DFT results

formula  space group  system  method  remark  result
InP (F-43m) with Cd on 3.7% of the In sites (7.3×10²⁰ cm⁻³)  -  periodic array of neutral dopants, at the undoped r2SCAN+rVV10 lattice, no spin-orbit coupling  LAK on r2SCAN geometries  the same calculation in HSE06 missed its lab check  increase in the optical gap ΔE_g,opt 0.298 eV; optical m* for p-type carriers 0.569 m₀; intraband plasma frequency 1.33 eV
amorphous In-Ga-Zn-O (In:Ga:Zn = 2:2:1)  -  O atom (bonded to 2 In and 1 Zn at 1.89 to 2.17 Å), melt-quench model no. 6, without defects  LAK on r2SCAN geometries  such values missed their lab check; a learned potential made the glass  ¹⁷O NMR quadrupolar coupling parameter C_Q 3.21 MHz
InGaZnO4 with an amorphous structure  -  O atom (bonded to 1 In and 2 Ga; 2.57 Å from the defect) at interstitial H (charge -1; as H on metal; nearest metals Zn at 1.7 Å, Ga at 1.9 Å, In at 3.0 Å, In at 3.3 Å and Zn at 3.4 Å)  LAK on r2SCAN geometries  such values missed their lab check; a learned potential made the glass; usually not the lowest form at this charge  ¹⁷O NMR quadrupolar coupling parameter C_Q 5.31 MHz
pristine AlN (10-10) facet  -  surface N atom (bonded to 3 Al, and to C of the adsorbate; level with the adsorbate-free surface's top heavy atom) beside intact adsorbed acetic acid, at a coverage of 1.08/nm²  r2SCAN+rVV10  at best metastable, as a reacted form is lower  shortest N–Al bond length 1.87 angstrom; maximum bond distance r_max(N–Al) 1.93 angstrom; substrate–adsorbate bond distance d(N–C) 1.53 angstrom
bare Cu(111)  -  surface Cu atom (bonded to 9 Cu, and to Si of the adsorbate; level with the adsorbate-free surface's top heavy atom; one of 2 alike) beside intact adsorbed SiH3, coverage 1.14 per nm²  RPBE ΔSCF on r2SCAN+rVV10 geometries  its lab check passed, but had no case like this  Cu 2p3/2 core-electron binding energy (CEBE) from E_F on a scale anchored to one measured line 932.84 eV; ΔE_B(Cu 2p3/2) relative to the substrate line 0.03 eV
α-cristobalite SiO2(101) with 4.9 single silanols per nm²  -  band of the rock of CH3 bonded to O (4 modes per cell) at the reacting site after the step O-H* + SiPh(OMe)3 → O-SiPh(OMe)2* + MeOH, 1.6 nm² cell  rev-vdW-DF2  not checked against measurements; the product may have lower forms  integrated IR absorption intensity per cell, polarised along the surface normal 4.9 km/mol
gas-phase reaction Al(tBu)3 → AlH(tBu)2 + Me2C=CH2  -  -  ωB97M-V//PBE0-D3(BJ)  not checked against measurements  ΔH_298K for the reaction 81.8 kJ/mol; ΔG (298 K, 1 bar) 22 kJ/mol; ΔG (500 K, 1 bar) -19 kJ/mol; ΔG (700 K, 1 bar) -60 kJ/mol
AsH3 adsorbed on bare anatase TiO2(101)  -  coverage 0.86 per nm², intact  HSE06-D3//r2SCAN+rVV10  not checked against measurements  adsorption energy, negative when adsorption is favourable -0.71 eV
hexagonal tantalum nitride  P-6m2, hexagonal  Cu dissolved, chemical-potential range limited by precipitation of the pure elements or by vacancies forming spontaneously, without other compounds as competing phases  optB86b-vdW on r2SCAN geometries  the same calculation in r2SCAN missed its lab check; may not be converged with the cell's size; this route is in doubt  Q (V_N mechanism, equilibrium, Ta-rich, from the most stable site) 6.66 eV; equilibrium activation energy for diffusion by the N vacancy mechanism, relative to its most stable site (N-rich limit) 14.67 eV
reaction MoO2F2(g) + 1/4 (CH3)3CNH2(g) → Mo(s) + CO2(g) + 1/4 NH3(g) + 2 HF(g)  -  -  ωB97M-V with measured sublimation enthalpies  this method missed its lab check  reaction enthalpy ΔH at T = 298 K 0.03 eV
the gas-phase dissociation InMe(OH)⁺ → InMe⁺ + OH  -  -  ωB97M-V//ωB97X-D3(BJ)  not checked against measurements  reaction energy for dissociation at 0 K 3.19 eV
monoclinic tantalum pentoxide  C2/m, monoclinic  -  RPBE//rev-vdW-DF2  not checked against measurements; has imaginary modes  harmonic-phonon reaction free energy for formation from solid Ta and O2 gas (200 °C, 1 bar) -2.357 eV per atom; harmonic-phonon reaction free energy for formation from solid Ta and O2 gas (300 °C, 1 bar) -2.293 eV per atom; harmonic-phonon reaction free energy for formation from solid Ta and O2 gas (400 °C, 1 bar) -2.230 eV per atom
gas-phase EI fragmentation TaO(NH2) + e⁻ → [Ta(NH2)]⁺ + O + 2e⁻  -  -  ωB97M-V//ωB97X-D3(BJ)  not checked against measurements; spin-contaminated; a ground state's spin is unsure  thermodynamic energy threshold E_thr at 0 K 14.86 eV
LuCoGe2  Cmcm  r2SCAN structure, axes a < c < b  LAK + Boltzmann transport with a constant mean free path  not checked against measurements  [ρ(B) − ρ(0)]/ρ(0) (orbital, B ⊥ J, mean of three axes, Bλ = 100 T nm) 1.5 %; [ρ(B) − ρ(0)]/ρ(0) (orbital, B ⊥ J, mean of three axes, Bλ = 1000 T nm) 38 %; orbital LMR at B × MFP = 100 T nm (mean of three axes) 0.75 %; orbital LMR at B × MFP = 1000 T nm (mean of three axes) 17 %
hydrolysis of the Ga–P bond in the GaP cluster model Ga(OH)2(H2O)-PH2 by H2O in aqueous solution  -  neat H₂O, hydrolytic route, 2 added explicit H₂O  DLPNO-CCSD(T)/CBS//B3LYP-D4 plus ωB97M-V/SMD solvation  this method missed its lab check; the change with temperature is unreliable; the metal has fewer neighbors than in many solids, so may react far more easily than its film; the metal may hold too few waters; ωB97M-V's barriers on metals are below measured ones  lg(k/s⁻¹) per bond from Eyring theory in pure H2O at 80 °C 0.1; lg(k/s⁻¹) per bond from Eyring theory in pure H2O at 160 °C 0.7
reaction Mo(N(CH3)2)4* + H* → Mo(N(CH3)2)3* + HN(CH3)2* on Si-terminated Mo3Si(110)  -  -  optB88-vdW//rev-vdW-DF2  the same calculation in rev-vdW-DF2 missed its lab check; an adsorbed state has a lower form, perhaps behind a barrier; the program warned about an electronic state; only an estimate, as no saddle converged  E_act vs. separately adsorbed reactants 1.10 eV